formula, space group, functional, volume [A^3/atom]
Nb₃Al₂N, "P4₁32, cubic", DFT (r2SCAN), 15
ScWB₃, "Cmcm, orthorhombic", DFT (r2SCAN), 10
YTa₃Ir₂B₄, "Pmmm, orthorhombic", DFT (PBE), 13
LiBe₂AlS₄, "Pc, monoclinic", DFT (PBE), 17